{"formula": "non-crystalline In–Ga–Zn oxide with [In]:[Ga]:[Zn] = 10:1:1", "case": "O atom (bonded to 4 In; 3.66 Å from the defect) at an O vacancy (charge +2; the missing O was bonded to 4 In; nearest metals In at 2.3 Å, In at 2.5 Å, In at 2.5 Å, In at 3.1 Å and In at 3.6 Å)", "xc": "r2SCAN", "remark": "not checked against measurements; a learned potential made the glass; without the cell's charged background, about 0.2 eV higher per unit of positive charge; with the core hole its sign may differ", "initial-state chemical shift of the O 1s binding energy from its mean in the defect-free film [eV]": 0.23, "initial-state contribution to the O 1s binding energy shift, referenced to the same atom with no defect present [eV]": 0.17}
{"formula": "uncovered (111) face of aluminum", "case": "band of the symmetric C-H stretch of CH3 bonded to Si (3 modes per cell) at the reacting site after the step SiMe3(NMe2) → SiMe3* + NMe2*, cell area 1.1 nm²", "xc": "r2SCAN+rVV10", "remark": "not checked against measurements; the product may have lower forms", "infrared intensity per cell for polarization perpendicular to the surface [km/mol]": 14}
{"formula": "monoclinic hafnium(IV) oxide", "case": "complex of a nitrogen interstitial defect and a titanium substitutional on hafnium (N_i–Ti_Hf), total spin moment of 1 μB in the -2 charge state and 0 μB in the -3 charge state, with a metastable structure in the -2 charge state", "xc": "HISS", "remark": "one charge is never the lowest (negative U); the same atoms are lower as another defect; such values missed their lab check", "0 K emission peak width (FWHM) for capture of a CBM electron by the -2 charge state [eV]": 0.50}
{"formula": "a-In-Ga-O (cation ratio In:Ga = 1:5)", "case": "In atom (bonded to 6 O at 2.11 to 2.46 Å), defect-free quenched configuration #6", "xc": "r2SCAN", "remark": "such values missed their lab check, which had only other elements; a learned potential made the glass", "nuclear quadrupole interaction constant C_Q(¹¹⁵In) [MHz]": 180, "quadrupolar asymmetry": 0.31}
{"formula": "near-interface Ge dangling bond with three Ge–Si back bonds in the SiO2/unstrained Si0.75Ge0.25(001) system", "case": "0.5 Å into the Si0.75Ge0.25 from interface 2, total charge +1, reaction: Ge-H + H on an anion → bare Ge + H2", "xc": "HSE06", "remark": "one path at one site in one model; may include a change elsewhere in the stack; this method missed its lab check", "energy of the transition structure minus the summed energies of a lone neutral dangling bond, a gas-phase H2 molecule and a hole at the Si0.75Ge0.25 VB maximum [eV]": 0.58, "energy of the final configuration relative to an isolated uncharged dangling bond, H2 in vacuum and a hole at the valence-band maximum of Si0.75Ge0.25 [eV]": 0.30}
{"formula": "clean Ta(110) single-crystal surface", "case": "ordered monolayer of the phosphonic acid C10H6F17O3P (R-PO(OH)2 → RPO3* + H2, R = 1H,1H,2H,2H-perfluorodecyl), packing density 3.26 molecules/nm², 1 per supercell", "xc": "optB88-vdW on rev-vdW-DF2 geometries", "remark": "not checked against measurements", "reaction energy per molecule relative to the uncoated surface and gas-phase molecules (negative = favorable) [eV]": -5.38}
{"formula": "otherwise H-terminated Ge(001)-(2×1)", "case": "reaction SiH2Br2(g) → SiH2Br* + Br* (dissociative adsorption) at the two atoms of one dimer (bare Ge and bare Ge), 2.56 nm² surface cell", "xc": "RPBE//r2SCAN+rVV10", "remark": "not checked against measurements", "reactant adsorption energy (negative if bound) [eV]": 0.04, "ΔE_rxn from the separated reactants to the product [eV]": -0.90}
{"formula": "non-crystalline In–Ga–Zn oxide with [In]:[Ga]:[Zn] = 5:1:6", "case": "O atom (bonded to 3 In and 1 Ga; 3.51 Å from the defect) at an O vacancy with one H 3.3 Å away (charge -1; as H on metal; the missing O was bonded to 2 In and 2 Zn; the metals nearest to the vacant site are In at 1.6 Å, Zn at 1.8 Å, Zn at 2.0 Å, Zn at 2.3 Å and Zn at 3.6 Å)", "xc": "LAK on r2SCAN geometries", "remark": "such values missed their lab check; a learned potential made the glass; it may ionize in a larger cell; metals trap two of the electrons, and in HSE06 such forms are almost never as stable as charge +1", "¹⁷O quadrupolar coupling constant C_Q [MHz]": 2.00}
{"formula": "MgZnO2(Pmc21):Ge_Mg 6.25%, 1.3×10²¹ cm⁻³", "case": "chemically ordered alloy, periodic neutral impurities, r2SCAN lattice of the undoped host, spin-orbit coupling neglected", "xc": "HSE06 on r2SCAN geometries", "remark": "not checked against measurements; the valence band edge is ill-defined", "energy shift upon doping of the lowest component of the split valence band maximum [eV]": -0.087, "spectral weight w of the lowest-lying state split from the VB edge [%]": 66, "shift of the second-lowest VBM sublevel (doped − undoped) [eV]": 0.225, "spectral weight of the second-lowest VBM-derived level [%]": 22}
{"formula": "uncovered (110) face of molybdenum", "case": "band of the umbrella of CH3 bonded to N (2 modes per cell) at the reacting site before the step NMe2* → NMe* + CH3* (earlier: NMe2 is adsorbed alone), cell area 1.1 nm²", "xc": "r2SCAN+rVV10", "remark": "such values missed their lab check in r2SCAN+rVV10", "intensity-weighted band center in the harmonic approximation [1/cm]": 1445, "harmonic frequency of the deuterated isotopologue (D replacing H) [1/cm]": 1112}
{"formula": "indium monophosphide", "sg": "F-43m", "case": "Ni interstitial at the P-core 30° Shockley partial dislocation, Burgers vector 1/6⟨112⟩, line along ⟨110⟩, glide plane (111), core structure: glide set, with its core atoms paired along the line, one defect per 16.7 Å of line", "xc": "r2SCAN", "remark": "this method missed its lab check in Si", "defect–dislocation binding energy for q = 0, positive for attraction [eV]": 0.82}
{"formula": "aqueous cleavage of the Si-H bond of SiH(NH2)2-H (a cluster model of hydrogen-rich nitride or polysilazane) by F⁻", "case": "with 3 extra explicit water molecules and 1 M etchant, via an associative route", "xc": "LC-ωPBE-D3(BJ)/SMD//B3LYP-D4", "remark": "this method missed its lab check", "Gibbs energy change ΔG for forming the prereaction complex from the separated reactants at 25 °C [kJ/mol]": 33.9, "free energy of TS1 with respect to the isolated reactants at 25 °C (Si–O formation with 2 H transfers) [kJ/mol]": 84.6, "relative Gibbs energy of intermediate 1 (adduct, 25 °C, separated reactants = 0) [kJ/mol]": 10.9, "free energy of the second transition state (formation of the Si–F bond) relative to the isolated reactants at 25 °C [kJ/mol]": 66.1, "relative Gibbs energy of the adduct INT2 (25 °C, separated reactants as zero) [kJ/mol]": 40.3, "G_rel of the 3rd TS (Si-H bond-breaking step, T = 25 °C, zero at isolated reactants) [kJ/mol]": 87.2}